First-principles data

We ran ωB97X-D3(BJ) on gas-phase ligand exchange between WH$_{3}$(O)F and SiH$_{4}$ to form WH$_{4}$(O) and SiH$_{3}$F and found that its internuclear separation of the reacting W–F bond in the first reactant is 1.87 Å, its MBO of the reacting W–F bond in reactant 1 is 0.95, its Hirshfeld stockholder charge of the first reactant's tungsten atom is 0.67 e, its length of the reacting Si–H bond in the second reactant is 1.48 Å, its Mayer bond order of the reacting Si-H bond in the second reactant is 0.96 and its Hirshfeld charge of the silicon atom in the second reactant is 0.29 e.